Computed values

Within transition-state theory on HSE06-D3(BJ)//r2SCAN+rVV10 with a ωB97M-V cluster correction, the etch step (*Si)2(*SiH)SiH + Cl2(g) → (*Si)2SiHCl + *SiHCl (Cl2 breaking the Si-Si dimer bond) on Si(100)-(2×1), with one H on each dimer atom (1.18 nm² cell) (remark: r2SCAN+rVV10 missed its lab check on barriers; a lower path may exist) is found to have a log10 of the rate per vacant site in s⁻¹ for barrier crossing from the gas phase, 1 Torr and 25 °C of -8.5, a log10 of the rate per vacant site in s⁻¹ for barrier crossing from the gas phase, 1 Torr and 250 °C of -3.6, a log10 of the rate per vacant site in s⁻¹ for barrier crossing from the gas phase, 1 Torr and 600 °C of -0.8, a log10 of the kinetic constant in s⁻¹ for the adsorbed molecule passing over the barrier at 25 °C of -2.0 and a log10 of the kinetic constant in s⁻¹ for the adsorbed molecule passing over the barrier at 250 °C of 4.0.
Within transition-state theory on HSE06-D3(BJ)//r2SCAN+rVV10 with a CCSD(T) cluster correction, the etch step (*O)3TiF + H2O(g) → (*O)2TiF(OH)···*OH (H2O adding across the Ti-O back bond; Ti in place of the reacting Si atom) on (101) surface of α-cristobalite SiO2 with a single-silanol density of 4.9 nm⁻² (1.63 nm² cell) (remark: r2SCAN+rVV10 missed its lab check on barriers) is found to have a base-10 logarithm of the reaction rate in s⁻¹ per unoccupied site, starting from the gaseous reactant at 1 Torr and 25 °C of -0.1, a base-10 logarithm of the reaction rate in s⁻¹ per unoccupied site, starting from the gaseous reactant at 1 Torr and 250 °C of 0.8, a base-10 logarithm of the reaction rate in s⁻¹ per unoccupied site, starting from the gaseous reactant at 1 Torr and 600 °C of 1.4, a log base 10 of the per-second reaction rate constant of the adsorbed species at 25 °C of 1.2, a log base 10 of the per-second reaction rate constant of the adsorbed species at 250 °C of 6.3 and a log base 10 of the per-second reaction rate constant of the adsorbed species at 600 °C of 9.0.
The reaction AsH3(g) → AsH2* + H* (dissociative adsorption; AsH2 goes to the Si atom and H to the Ge atom) at the two atoms of one dimer (bare Si and bare Ge) on Si(001)-(2×1):H surface, apart from the reacting sites (2.36 nm² cell) was studied in transition-state theory on ωB97M-V//r2SCAN+rVV10 (remark: r2SCAN+rVV10 missed its lab check on barriers), where its log₁₀ of the rate of crossing the barrier from the gas, per free site, in s⁻¹, at p = 1 Torr and T = 400 °C equals 2.8, its log₁₀ of the rate of crossing the barrier from the gas, per free site, in s⁻¹, at p = 1 Torr and T = 600 °C equals 2.7, its log₁₀ of the rate of crossing the barrier from the gas, per free site, in s⁻¹, at p = 1 Torr and T = 800 °C equals 2.7, its log₁₀ of the rate of crossing the barrier from the gas, per free site, in s⁻¹, at p = 1 Torr and T = 1000 °C equals 2.8, its log10[k(400 °C)/s⁻¹], starting from the adsorbed state equals 6.8 and its log10[k(600 °C)/s⁻¹], starting from the adsorbed state equals 8.1.